La4PdAg3 in P4/mmm, (110) surface, 13.2 Å film by DFT (r2SCAN) (remark: doubtful) => D(E) averaged from about 0.2 eV below to about 0.2 eV above E$_F$ 0.890 states/eV per atom
IrMgNaH$_6$ in F-43m, No. 216, substitutional Mn impurity at the Ir site, 1 out of 4 by DFT (r2SCAN) => ΔE$_{sub}$ 3.2 eV
VCaRbCl$_6$ in P312, No. 149, neutral Rb self-interstitial, calculated in a cell of 27 atoms by hybrid DFT (HSE06) => calculated E$_{gap}$ (HOMO-LUMO) 2.929 eV, total magnetization of the cell 7 μ_B, largest on-site spin moment 2.026 μ_B
AlGa$_3$N$_3$P in Pm, No. 6, substitutional Si impurity at the Ga site (site 1 of 3), 1 out of 12 by r2SCAN+D3(BJ)-ATM => ΔE$_{sub}$ 0.7 eV
pyrite-type tin dioxide in Pa-3, No. 205, substitutional Ir impurity at the Sn site, 1 out of 8 by DFT (r2SCAN) => ΔE$_{sub}$ 3.7 eV
SnPb$_4$SSe$_4$ in R3m, No. 160, substitutional P impurity at the S site, 1 out of 4 by hybrid DFT (HSE06) (remark: doubtful) => ΔE$_{sub}$ 1.6 eV
ordered SnSe$_{0.25}$Te$_{0.75}$ in Cmmm, No. 65, neutral Se-site vacancy, calculated in a cell of 32 atoms by DFT (r2SCAN) => mean outward NN displacement Δr around the defect -0.121 Å, largest displacement magnitude among host-lattice atoms 0.540 Å
Cr$_4$Mo$_2$V$_3$ in P-3m1, No. 164, (10-10) surface, 3.6-Å-thick slab by DFT (r2SCAN) => D(E) averaged from about 0.2 eV below to about 0.2 eV above E$_F$ 1.037 states/eV per atom
Ti$_2$ZrO$_6$ in C2, No. 5, neutral Zr self-interstitial, 36 atoms per supercell, pure elements as reference by DFT (r2SCAN) (remark: doubtful: it includes the strain energy of another functional's geometry) => E$_f$ 0.9 eV
PdHfSi in P2$_1$/m, No. 11 by mBEEF => calculated E$_g$ 0.0 eV
ordered CuS$_{0.5}$Te$_{0.5}$ in I-42d, No. 122, neutral S antisite on the Cu site, calculated in a cell of 32 atoms by DFT (PBEsol) => D(E) averaged from about 0.4 eV below to about 0.4 eV above E$_F$ 0.611 states/eV per atom
ordered Ag$_3$In$_{0.5}$Al$_{0.5}$ in P4/mmm, No. 123, substitutional Pt impurity at the Ag site (next to 8 Ag, 2 Al and 2 In), 1 out of 24 by SevenNet-0 (machine-learned potential) => ΔE$_{sub}$ -0.9 eV
NaO in Cmce, (110) surface, 6.4 Å film by PBEsol+D3 => electron affinity χ 0.8 eV
BiNiTe in Pmn2$_1$, No. 31, substitutional Cu impurity at the Ni site, 1 out of 8 by r2SCAN-L => D(E) averaged from about 0.4 eV below to about 0.4 eV above E$_F$ 0.504 states/eV per atom
GaMg in Cmcm, No. 63, (0 0 1) surface, 10.3-Å-thick slab by TM (remark: doubtful: it includes the strain energy of another functional's geometry) => γ$_{surf}$ 1.1 J/m^2
CuNiSr$_2$P$_2$ in P-6m2, No. 187, neutral P self-interstitial, 24 atoms per supercell, pure elements as reference by DFT (r2SCAN) => E$_f$ 0.7 eV
In$_5$Cu in I4/mcm, No. 140, substitutional Fe impurity at the Cu site, 1 out of 4 by HSEsol => spin polarisation near the Fermi level -3.38 %, total magnetization of the cell 1.955 μ_B, largest on-site spin moment 2.842 μ_B
RuCoPbO6 in P312, (11-20) surface, 10.1 Å film by DFT (r2SCAN) (remark: doubtful) => net spin moment 0.1 μ_B/atom
Ni$_3$Pt$_4$Co$_2$ in C2/m, No. 12, (0 0 1) surface, 12.8-Å-thick slab by DFT (r2SCAN) => electron work function 4.9 eV
Cu$_2$La$_2$O$_5$ in Pbam, No. 55, (1 0 0) surface, 5.4-Å-thick slab by vdW-DF3-opt1 (remark: doubtful: it includes the strain energy of another functional's geometry) => γ$_{surf}$ 1.7 J/m^2
NiRb$_2$Br$_5$ in I4mm, No. 107, (1 0 0) surface, 7.4-Å-thick slab by hybrid DFT (HSE06) => ionization potential (IP) 7.0 eV
Cr$_2$MnTeO$_8$ in Cmmm, No. 65 by r2SCAN+rVV10 (remark: not the ground state) => heat of formation -1.9 eV atom⁻¹
andalusite (Al$_2$SiO$_5$), substitutional Sb impurity at the Si site, 1 out of 4 by DD-RSH-CAM => calculated E$_{gap}$ (HOMO-LUMO) 3.921 eV, total magnetization of the cell 1 μ_B
Sn4S5 in I4/m, (001) surface, 11.1 Å film by vdW-DF3-opt1 (remark: doubtful: it includes the strain energy of another functional's geometry) => γ$_{surf}$ 0.4 J/m^2
Al$_2$AgTi in P4mm, No. 99 by DFT (PBEsol) (remark: without LO-TO splitting) => top zone-centre optical mode 314 cm^-1
ordered Hf$_{0.25}$Ti$_{1.75}$N in Imm2, No. 44, (0 1 0) surface, 3.5-Å-thick slab by r2SCAN+SOC => electron work function 3.7 eV
Ba2ThAg2Se5 in C2/m, (010) surface, 4.3 Å film by DFT (r2SCAN) => electron affinity χ 2.6 eV
Al$_2$In$_3$NP$_4$ in Cm, No. 8 by MACE-MPA-0+D3(BJ) (machine-learned potential) => elastic-constant Debye temperature T$_D$ 331.8 K
Pt2Te3 in C2/m, W substituting for Pt (next to 3 Pt and 3 Te), 1 in 12 by vdW-DF-cx => D(E) averaged from about 0.4 eV below to about 0.4 eV above E$_F$ 0.364 states/eV per atom
Ba3Y4O9 in R3, Au substituting for Y (site 4 of 4), 25% Au by OFR2 => total magnetization of the cell 2 μ_B, largest on-site spin moment 0.799 μ_B
AlGa$_3$P$_3$As in Pmm2, No. 25, (0 1 0) surface, 9.7-Å-thick slab by DFT (r2SCAN) => ionization potential (IP) 5.5 eV
AlAuMoTi in Pmmm, No. 47 by BEEF-vdW => D(E) averaged from about 0.4 eV below to about 0.4 eV above E$_F$ 0.644 states/eV per atom